Task: estimate the DD-RSH-CAM result for V on Y's site in Cs3Y(PO4)2 [P21] (site 2a at 0.16 0.15 0.66).
Answer: (2+/1+) CTL above the VBM 1.04 eV

Task: estimate the r²SCAN+rVV10 result for recoil-free γ-ray resonance absorption by iridium-193 in La4IrS3 [I4/mmm, No. 139].
Answer: nuclear quadrupole splitting of Ir 7.06 mm/s, electric field gradient Vzz at Ir 45.8 ×10²¹ V/m² and quadrupole asymmetry parameter for iridium 0.00

Q: What does r2SCAN give for NdPt4Ge12 [Im-3]?
A: The electric field gradient Vzz at Pt is 8.36 ×10²¹ V/m² and the quadrupole asymmetry parameter for platinum is 0.00.

Q: What does r²SCAN+U+rVV10 give for Rb2NiAuBr6 [I4/mmm, No. 139]?
A: The electric field gradient Vzz at Au is -0.125 ×10²¹ V/m², the quadrupole asymmetry parameter for gold is 0.00, the Au quadrupolar coupling constant CQ (absolute value) is 1.65 MHz and the highest NQR transition frequency for Au is 0.825 MHz.

Q: What does vdW-DF3-opt2 give for cubic pyrochlore Cd2Re2O7?
A: The total magnetic moment per atom is 0.0 μ_B/atom.

Task: estimate the r2SCAN result for the 193Ir Mössbauer spectrum of CaMgIr [Pnma].
Answer: nuclear quadrupole splitting of Ir -1.39 mm/s, electric field gradient Vzz at Ir -9.03 ×10²¹ V/m² and quadrupole asymmetry parameter for iridium 0.03

Q: What does r2SCAN give for recoil-free γ-ray resonance absorption by iridium-193 in MnPtIrO6 [P-31c, No. 163]?
A: The iridium isomer shift referenced to metallic iridium is 0.09 mm/s, the nuclear quadrupole splitting of Ir is 2.46 mm/s, the electric field gradient Vzz at Ir is 16.0 ×10²¹ V/m² and the quadrupole asymmetry parameter for iridium is 0.00.

Task: estimate the r2SCAN result for recoil-free γ-ray resonance absorption by iridium-193 in LaScIr [P4/nmm, No. 129].
Answer: nuclear quadrupole splitting of Ir 5.29 mm/s, electric field gradient Vzz at Ir 34.3 ×10²¹ V/m² and quadrupole asymmetry parameter for iridium 0.00